hexagonal SrZnOTe (P6_3mc), biaxial ε_∥ = +1.5%, (10-10) plane / r2SCANh / calculated band gap 2.8 eV